Relaxed structures from a DFT study of a Si vacancy near the interface of Si3N4 on Si(001)

They can include metastable forms and reference structures, such as a clean host or a free molecule. Learned potentials proposed many of the starting structures, and made any amorphous part.

A periodic cell (H36N144Si325, charge -2), relaxed in HSE06:
505
Lattice="11.5491 11.5491 0 -11.5491 11.5491 0 0.5542 0.4135 28.1478" pbc="T T T"
Si -4.985 8.942 0.037
Si 6.556 8.941 0.025
N -4.678 15.082 0.036
N 6.873 15.08 0.04
N -0.134 5.011 0.113
N -4.992 10.629 0.132
N 6.546 10.628 0.118
N -0.134 16.557 0.11
H 0.099 5.983 0.267
H 0.091 17.532 0.256
N -7.504 15.494 0.465
N 4.047 15.492 0.467
N -7.393 11.769 0.583
N 4.154 11.765 0.572
Si -1.837 12.002 0.801
Si 9.707 11.998 0.804
Si -1.621 4.553 0.985
Si -1.824 8.471 0.961
Si -1.62 16.098 0.987
Si -1.835 20.018 0.963
Si 2.492 3.464 1.145
Si 2.493 15.012 1.145
Si -9.001 11.518 1.244
Si 2.548 11.518 1.237
Si 5.647 15.35 1.216
Si -5.905 15.351 1.212
Si 2.823 7.722 1.35
Si -5.904 11.407 1.417
Si 5.642 11.406 1.409
Si 2.825 19.273 1.351
Si -6.331 7.833 1.56
Si 5.217 7.832 1.555
Si -1.583 2.364 2.218
Si -1.582 13.913 2.22
Si 2.133 5.657 2.349
Si 2.131 17.208 2.348
Si -1.768 6.39 2.374
Si -1.774 17.938 2.374
Si -5.658 5.806 2.512
Si -1.91 10.202 2.483
Si 9.631 10.199 2.486
Si -5.66 17.354 2.51
Si -9.382 9.637 2.59
Si 2.169 9.639 2.586
Si -5.558 13.464 2.574
Si 5.992 13.462 2.573
Si -9.275 13.357 2.705
Si 2.273 13.355 2.704
Si -5.828 9.676 2.941
Si 5.718 9.677 2.934
Si 0.193 6.052 3.701
Si -3.515 13.709 3.723
Si 8.035 13.708 3.722
Si 0.188 17.603 3.699
Si 0.206 2.151 3.784
Si -3.667 6.05 3.769
Si 0.104 9.881 3.773
Si 0.205 13.698 3.786
Si -3.672 17.596 3.77
Si 0.098 21.427 3.773
Si 3.972 5.77 3.89
Si 3.972 17.317 3.888
Si -3.715 9.844 3.957
Si 7.825 9.847 3.958
Si -7.399 13.478 4.06
Si 4.149 13.477 4.057
Si -7.704 9.733 4.23
Si 3.845 9.734 4.229
Si -3.619 4.078 5.113
Si 0.186 4.108 5.111
Si 0.179 7.92 5.142
Si -3.621 15.626 5.116
Si 0.184 15.659 5.108
Si 0.163 19.467 5.146
Si 0.167 0.227 5.188
Si -3.685 7.879 5.245
Si 7.847 7.88 5.241
Si -3.654 11.82 5.222
Si 0.167 11.777 5.193
Si 7.894 11.821 5.226
Si 3.953 7.696 5.324
Si -7.5 15.476 5.305
Si 4.049 15.474 5.303
Si 3.952 19.242 5.318
Si -7.541 11.671 5.5
Si 4.008 11.673 5.498
Si -1.721 4.059 6.51
Si -1.72 15.609 6.511
Si 2.065 4.033 6.566
Si -5.613 7.831 6.595
Si -1.724 7.843 6.553
Si 2.026 7.842 6.622
Si 5.931 7.833 6.609
Si -1.74 11.734 6.594
Si 9.813 11.735 6.593
Si -5.528 15.58 6.563
Si 2.063 15.578 6.562
Si 6.023 15.578 6.559
Si -1.751 19.392 6.552
Si 2.021 19.389 6.61
Si -5.532 11.733 6.684
Si 6.015 11.737 6.686
Si -9.538 11.752 6.686
Si 2.014 11.755 6.689
Si -1.741 2.159 7.912
Si -1.718 5.934 7.948
Si -1.733 9.766 7.925
Si 9.799 9.766 7.924
Si -1.735 13.707 7.912
Si -1.754 17.484 7.949
Si 2.037 2.154 7.985
Si -5.574 5.926 7.959
Si 2.059 5.928 7.974
Si 5.965 5.925 7.971
Si -5.571 9.748 7.965
Si -9.486 9.762 7.965
Si 2.069 9.772 7.974
Si 5.973 9.759 7.974
Si -5.57 13.695 7.979
Si 2.038 13.705 7.99
Si 5.978 13.698 7.983
Si 2.049 17.476 7.961
Si 0.13 2.164 9.341
Si -3.651 5.94 9.31
Si 4.011 5.95 9.304
Si -3.644 9.722 9.311
Si 7.895 9.749 9.325
Si -7.53 9.767 9.286
Si 0.16 9.754 9.338
Si 4.02 9.777 9.303
Si -7.54 13.702 9.289
Si -3.634 13.711 9.31
Si 4.009 13.705 9.298
Si 7.91 13.706 9.318
Si -3.677 17.477 9.341
Si 0.152 17.476 9.338
Si 4.01 17.497 9.278
Si 0.149 21.279 9.322
Si 0.176 5.914 9.367
Si 0.134 13.705 9.35
Si -3.618 11.721 10.546
Si -7.532 11.724 10.571
Si 0.167 11.73 10.624
Si 4.017 11.736 10.599
Si 7.89 11.739 10.601
Si 11.674 11.715 10.568
Si -3.659 4.068 10.725
Si 3.998 4.052 10.696
Si -3.659 7.814 10.728
Si 0.172 7.835 10.732
Si 7.878 7.836 10.72
Si 4.017 7.857 10.698
Si 3.999 15.619 10.687
Si 0.162 19.367 10.738
Si 4.014 19.388 10.679
Si 0.203 4.037 10.791
Si -3.709 15.59 10.764
Si 0.152 15.611 10.752
Si -5.55 11.745 11.837
Si -9.498 11.733 11.869
Si 5.952 11.777 11.924
Si -1.749 11.672 11.962
Si 9.796 11.677 11.963
Si 2.101 11.76 11.957
Si -1.741 4.067 12.106
Si -5.623 7.817 12.064
Si -1.746 7.781 12.113
Si 2.102 7.832 12.095
Si 5.941 7.836 12.073
Si -5.684 15.6 12.117
Si -1.768 15.613 12.107
Si 2.105 15.637 12.098
Si 5.918 15.64 12.051
Si -1.763 19.329 12.108
Si 2.113 19.378 12.093
Si 2.159 4.049 12.167
Si -5.565 9.861 13.204
Si 9.795 9.761 13.348
Si 2.078 9.859 13.32
Si 5.976 9.876 13.275
Si -5.697 13.551 13.321
Si -1.765 13.598 13.283
Si 9.826 13.604 13.285
Si 5.892 13.681 13.322
Si 2.071 21.412 13.265
Si -1.759 9.762 13.356
Si -9.375 13.534 13.358
Si 2.138 13.662 13.355
Si 5.819 5.964 13.546
Si -1.718 5.913 13.61
Si 2.21 5.978 13.59
Si -1.778 17.463 13.607
Si 2.127 17.504 13.589
Si 5.893 17.486 13.551
Si -7.498 10.343 14.418
Si -3.724 13.548 14.544
Si 7.867 13.565 14.541
Si 0.206 2.012 14.608
Si 4.044 10.08 14.571
Si 0.166 13.569 14.596
Si 7.865 9.749 14.681
Si -3.711 9.752 14.659
Si 0.16 9.775 14.708
Si -7.523 12.829 14.701
Si 0.173 21.336 14.684
Si 4.023 13.803 14.787
Si -3.727 5.854 14.919
Si -3.791 17.38 14.909
Si 0.27 5.901 14.977
Si 0.201 17.478 14.982
Si 4.034 5.915 15.127
Si 4.023 17.635 15.076
Si 4.107 8.227 15.883
Si -7.444 8.508 15.915
Si -3.806 11.708 15.944
Si 0.065 11.719 16.019
Si 7.879 11.723 15.952
Si 11.704 11.709 16.02
Si 0.276 3.772 16.13
Si -3.786 7.887 16.134
Si 7.757 7.862 16.133
Si 4.007 11.885 16.115
Si -3.757 15.271 16.096
Si 0.15 15.339 16.099
Si 7.894 15.293 16.081
Si 0.296 7.963 16.232
Si 0.291 19.545 16.227
Si 3.999 15.429 16.561
Si -7.56 13.261 17.035
H -1.923 9.806 17.116
H 9.61 9.81 17.133
Si -1.699 3.165 17.271
Si -1.805 8.315 17.292
Si -1.921 12.216 17.262
Si 9.747 12.237 17.291
Si -1.792 14.7 17.268
Si -1.813 19.865 17.284
Si 5.866 8.529 17.419
Si -5.662 8.572 17.438
Si 2.377 8.671 17.363
Si 6.025 11.707 17.379
Si 1.979 11.787 17.385
Si 2.35 20.281 17.391
Si -5.597 11.76 17.523
Si -9.546 11.858 17.501
Si 6.18 14.775 17.637
Si -5.362 14.532 17.733
Si 1.805 14.863 17.718
Si 1.843 3.099 17.847
N -5.521 10.131 18.205
N 6.051 10.13 18.151
N 2.115 10.244 18.238
N -9.43 10.262 18.279
N 2.78 7.423 18.524
N 6.279 13.109 18.456
N 1.624 13.193 18.468
N 2.767 18.994 18.508
N 1.282 1.52 18.584
N -4.9 12.954 18.62
H -5.227 6.622 18.657
H 6.364 6.646 18.716
N -5.927 7.357 18.658
N 5.644 7.361 18.696
N -1.738 3.987 18.876
H 0.046 7.183 18.869
H -4.811 10.101 18.942
H 6.795 10.077 18.855
N -1.753 15.512 18.884
N 6.66 15.884 18.945
N 1.332 16.066 18.937
H 0.04 18.744 18.868
N 1.339 4.431 18.983
N -4.884 15.8 18.956
N 4.027 5.058 19.424
Si 4.184 6.79 19.369
N -0.412 9.888 19.43
Si -1.62 11.154 19.376
Si 9.901 11.15 19.437
N 4.018 16.648 19.425
Si 4.166 18.385 19.373
N -0.426 21.447 19.448
Si 1.37 7.324 19.509
Si 1.362 18.888 19.509
Si -1.72 8.715 19.608
Si -1.722 20.255 19.595
Si -3.309 4.064 19.673
Si -3.324 15.588 19.705
Si -0.217 4.204 19.78
Si 1.255 10.14 19.767
Si -0.223 15.779 19.751
Si 1.24 21.704 19.797
Si 0.786 12.912 20.031
N 8.719 10.034 20.083
N -2.784 10.073 20.125
Si 0.617 1.295 20.166
Si 2.481 4.87 20.24
N -0.874 12.418 20.205
Si 6.416 13.252 20.211
Si -6.177 15.785 20.161
Si 5.375 15.855 20.178
Si 2.471 16.443 20.249
Si -5.023 13.194 20.314
H -1.492 13.205 20.366
N 1.646 8.722 20.529
N 10.536 12.313 20.466
N 1.632 20.275 20.535
N 7.817 14.185 20.633
N 0.418 2.875 20.713
H 9.92 13.079 20.715
N -6.414 14.18 20.69
N -3.688 14.189 20.724
N 5.105 14.262 20.703
N 0.512 14.466 20.66
N 1.757 6.319 20.788
N 1.601 11.531 20.789
N 1.752 17.886 20.791
H -7.535 10.239 20.904
H 4.002 10.221 20.882
N -10.003 11.504 20.875
N -2.237 7.767 20.992
N -2.228 19.313 20.989
N -3.154 5.059 21.087
H -5.418 8.643 21.089
H 6.131 8.662 21.053
N -3.146 16.618 21.102
N 4.168 7.141 21.16
N 4.159 18.726 21.16
N -0.597 5.067 21.284
N -0.585 16.613 21.261
Si 2.592 7.7 21.501
N 5.999 12.122 21.503
Si 2.579 19.274 21.513
H -5.028 5.797 21.58
Si -3.182 9.22 21.596
Si 8.357 9.209 21.582
N -5.511 12.095 21.59
N -5.77 16.592 21.648
H -5.021 17.267 21.572
Si -1.944 6.154 21.683
N 6.63 9.226 21.738
N 5.785 16.658 21.653
Si -1.935 17.706 21.683
N 3.087 4.353 21.802
N -4.909 9.217 21.757
N 3.092 15.932 21.804
N -7.548 10.404 21.911
N 4 10.405 21.885
Si -0.281 15.044 22.045
Si -3.223 15.182 22.043
Si 8.282 15.161 22.008
Si -0.322 3.507 22.08
Si 4.293 5.67 22.182
Si -8.901 11.466 22.247
Si 2.657 11.478 22.209
Si -6.659 13.32 22.167
Si 4.891 13.345 22.153
Si 4.286 17.258 22.192
Si -5.833 10.561 22.329
Si 5.711 10.581 22.284
N -1.79 2.804 22.415
H 0.052 8.711 22.438
N -8.376 13.112 22.38
N 3.178 13.127 22.357
N -1.74 14.366 22.43
H 0.056 20.28 22.449
Si 2.5 3.098 22.833
H -0.528 11.585 22.81
H 11.018 11.581 22.812
Si 2.515 14.66 22.826
N -0.236 7.954 23.045
N -0.231 19.516 23.046
N 2.418 8.072 23.091
N 2.42 19.629 23.107
N 0.816 3.052 23.238
N -2.566 9.55 23.231
N 8.977 9.548 23.218
N 0.838 14.599 23.221
N -2.268 6.427 23.42
N -2.25 17.975 23.424
N -3.542 15.369 23.75
N 7.971 15.373 23.726
Si -1.724 8.09 23.82
N -9.447 10.839 23.829
N 2.097 10.845 23.787
N -0.655 11.541 23.818
N 10.893 11.534 23.823
N -6.109 13.57 23.832
N 5.444 13.576 23.817
Si -1.723 19.643 23.816
N 4.233 5.93 23.897
Si 1.118 7.424 23.92
N -3.316 12.502 23.887
N 8.223 12.5 23.874
Si -2.429 13.972 23.931
Si 9.088 13.981 23.926
N 4.229 17.496 23.906
Si 1.115 18.978 23.928
N -5.48 10.806 24.038
N 6.06 10.82 23.999
N 1.374 5.786 24.103
N 1.374 17.338 24.098
H 4.432 7.926 24.233
Si -2.313 11.085 24.188
Si 9.233 11.084 24.177
Si 2.668 9.252 24.283
H 4.431 19.472 24.262
Si 2.669 20.798 24.315
N 3.082 3.515 24.375
Si 6.588 12.425 24.445
N 3.095 15.075 24.368
Si -3.157 5.339 24.484
H 0.617 5.273 24.544
Si -4.957 12.424 24.455
H 0.616 16.824 24.533
Si -3.136 16.887 24.496
Si 2.844 5.191 24.738
N -7.251 8.825 24.708
N 4.298 8.828 24.68
Si 2.842 16.747 24.741
Si 0.81 11.547 24.765
Si 0.449 14.298 24.841
Si 0.8 23.091 24.781
Si 0.433 2.746 24.854
N -4.506 6.305 24.901
N -4.498 17.84 24.901
Si 5.499 5.631 25.009
Si 5.496 17.191 25.016
N -1.278 2.527 25.085
N -1.255 14.064 25.099
Si -7.084 14.333 25.072
Si 4.474 14.339 25.066
N 1.408 8.444 25.302
Si -5.989 9.762 25.312
Si 5.558 9.768 25.278
N 1.404 19.983 25.32
N 1.288 1.486 25.549
N -1.445 8.404 25.546
N 1.308 13.037 25.531
N -1.449 19.955 25.544
N -6.317 15.683 25.79
N 5.238 15.689 25.787
N 0.397 4.086 25.917
N -2.737 10.833 25.865
N 8.804 10.833 25.853
N 0.415 15.637 25.906
N -2.429 4.905 26.019
N -2.407 16.455 26.03
N 0.354 10.72 26.139
Si 0.12 9.045 26.242
N -4.972 12.548 26.202
N 6.577 12.55 26.19
N 0.342 22.264 26.152
Si -1.243 3.737 26.26
N -4.563 8.834 26.299
N 6.983 8.833 26.283
Si 8.821 9.223 26.348
N -7.622 13.268 26.322
N 3.935 13.275 26.315
Si -1.223 15.284 26.265
Si 0.113 20.589 26.253
Si 6.767 7.067 26.446
Si -2.722 9.222 26.356
N 2.818 5.33 26.484
Si -4.781 7.07 26.455
N 4.755 10.569 26.521
N 2.823 16.881 26.485
N 5.191 6.513 26.558
N -6.793 10.565 26.552
N 5.192 18.064 26.568
Si -9.239 13.261 26.948
Si 2.317 13.264 26.939
H -7.521 10.035 27.007
H 4.03 10.033 26.974
Si -3.547 11.931 27.041
Si 8 11.928 27.032
Si -6.509 12.173 27.011
Si 5.042 12.172 27
Si 4.443 5.057 27.065
Si 4.447 16.606 27.068
Si 1.427 4.569 27.165
Si 1.432 16.119 27.164
H -1.313 3.255 27.641
Si -2.962 5.089 27.687
N -3.767 6.582 27.709
H -1.274 14.809 27.65
Si -2.959 16.638 27.69
N -3.767 18.131 27.703
Si 0.45 11.077 27.816
Si 0.447 22.621 27.828
N 2.071 3.179 27.944
N -2.518 12.871 27.911
N 9.029 12.862 27.91
N 2.076 14.728 27.94
N 0.054 9.255 28.012
N -9.516 11.882 28.007
N 2.037 11.886 27.997
N 0.05 20.796 28.022
H -3.169 7.315 28.077
H 2.997 8.321 28.069
N -2.703 8.991 28.063
N 8.84 8.995 28.057
H -3.785 14.529 28.129
H 7.766 14.527 28.131
H -3.171 18.866 28.071
H 2.999 19.872 28.07
